DFT results

Compound	Symmetry	System	Theory	Remark	Result
cadmium telluride	-	O substituting for Te (OTe), growth conditions chosen to minimise the dopant's formation energy, chemical potentials of -2.63 eV (O) and -1.03 eV (Te) referenced to the elements	r2SCAN+rVV10 with HSE06 band edges	not checked against measurements	ΔE_f(q = +2) with the Fermi energy at the VBM 2.29 eV; ΔE_f(q = 0) with the Fermi energy at the VBM 1.31 eV; ΔE_f(q = -1) with the Fermi energy at the VBM 2.98 eV; ΔE_f(q = -2) with the Fermi energy at the VBM 4.91 eV; formation energy ΔE_f with the Fermi level at the center of the bandgap 1.31 eV
cubic scandium oxide	Ia-3, no. 206	Li substituting for Sc (LiSc), Wyckoff 8a site with 6 O neighbours, mean distance 2.12 Å, under the most favourable growth conditions, Δμ_Li = -2.8 eV and Δμ_Sc = -8.01 eV relative to the elemental phases	r2SCAN with HSE06 band edges + a polaron self-interaction correction	not checked against measurements	ΔE_f(q = -1) with the Fermi energy at the VBM 4.85 eV
InAl3As4	P-43m, no. 215	Na substituting for In (NaIn), chemically ordered alloy, elemental reservoirs (Δμ_i = 0 for all species)	hybrid DFT (HSE06)	not converged with the cell's size; not checked against measurements	ΔE_f(q = -1) with the Fermi energy at the VBM 3.16 eV
ZrO2	P42/nmc	B on Zr's site, with chemical potentials relative to the elements of 0 eV for B and 0 eV for Zr	r2SCAN with HSE06 band edges	not checked against measurements	ΔE_f(q = 0) with the Fermi energy at the VBM 7.78 eV
Al2SbAs	P-4m2, no. 115	interstitial Mo atom (Mo_{i}), ordered alloy, at the chemical-potential limit that minimizes the defect formation energy, μ_Mo = -0.18 eV referenced to the element	r2SCAN+rVV10 with HSE06 band edges	a lower state may be missing; the defect may not keep this charge in a larger cell; an unsure finite-size correction; not checked against measurements	ΔE_f(q = +3) with the Fermi energy at the VBM 1.84 eV
HfZrO4	P21	Ta on Hf's site, an ordered alloy, in the growth that favours it most, with chemical potentials relative to the elements of -0.09 eV for Ta and -2.83 eV for Hf	r2SCAN with HSE06 band edges	not checked against measurements	ΔE_f(q = -4) with the Fermi energy at the VBM 20.90 eV
MgZn3Se4	P-43m, no. 215	Bi substituting for Zn (BiZn), atomically ordered alloy, growth limit most favourable to defect formation, bismuth and zinc chemical potentials of 0 and -0.99 eV, respectively, measured from the elements	r2SCAN with HSE06 band edges	not converged with the cell's size; not checked against measurements	ΔE_f(q = +2) with the Fermi energy at the VBM -0.24 eV; ΔE_f(q = +1) with the Fermi energy at the VBM -0.24 eV; ΔE_f(q = -1) with the Fermi energy at the VBM 4.54 eV; ΔE_f(q = -2) with the Fermi energy at the VBM 7.72 eV; formation energy ΔE_f with the Fermi level at the center of the bandgap 1.08 eV
germanium	-	substitutional I (IGe), growth conditions chosen to minimise the dopant's formation energy, chemical potentials of -1.06 eV (I) and 0 eV (Ge) referenced to the elements	r2SCAN with HSE06 band edges	an unsure finite-size correction; not converged with the cell's size; the defect may not keep this charge in a larger cell; not checked against measurements	ΔE_f(q = -2) with the Fermi energy at the VBM 6.54 eV
Bi3SbTe6	R-3m, no. 166	B substituting for Te (BTe), ordered alloy, lattice site 3a, coordination shell Bi ×6 at avg. 3.26 Å, best-case growth for forming this defect, Δμ(B) = 0 eV, Δμ(Te) = -0.22 eV w.r.t. the pure elements	r2SCAN+rVV10 with HSE06 band edges	not checked against measurements	ΔE_f(q = +4) with the Fermi energy at the VBM 2.81 eV; ΔE_f(q = +3) with the Fermi energy at the VBM 3.10 eV; ΔE_f(q = +2) with the Fermi energy at the VBM 3.47 eV; ΔE_f(q = +1) with the Fermi energy at the VBM 3.75 eV; ΔE_f(q = -3) with the Fermi energy at the VBM 4.97 eV; formation energy ΔE_f with the Fermi level at the center of the bandgap 3.92 eV
fluorite ceria	-	Gd substituting for Ce (GdCe), growth conditions chosen to minimise the dopant's formation energy, chemical potentials of -7.72 eV (Gd) and -8.97 eV (Ce) referenced to the elements	r2SCAN with HSE06 band edges	the guest's 4f shell is frozen; not checked against measurements	ΔE_f(q = +2) with the Fermi energy at the VBM -0.44 eV; ΔE_f(q = +1) with the Fermi energy at the VBM 0.37 eV; ΔE_f(q = -1) with the Fermi energy at the VBM 2.06 eV; formation energy ΔE_f with the Fermi level at the center of the bandgap 0.25 eV
ScAl7N8	Cm, no. 8	interstitial Ag atom (Ag_{i}), chemically ordered alloy, elemental reservoirs (Δμ_i = 0 for all species)	hybrid DFT (HSE06)	a lower state may be missing; not converged with the cell's size; not checked against measurements	ΔE_f(q = -1) with the Fermi energy at the VBM 12.17 eV
C-type dysprosium oxide	-	Na substituting for Dy (NaDy), Wyckoff 8a site with 6 O neighbours, mean distance 2.28 Å, under the most favourable growth conditions, Δμ_Na = -1.98 eV and Δμ_Dy = -7.83 eV relative to the elemental phases	r2SCAN with HSE06 band edges	the guest's 4f shell is frozen; not checked against measurements	ΔE_f(q = 0) with the Fermi energy at the VBM 4.11 eV; ΔE_f(q = -2) with the Fermi energy at the VBM 6.00 eV; formation energy ΔE_f with the Fermi level at the center of the bandgap 0.55 eV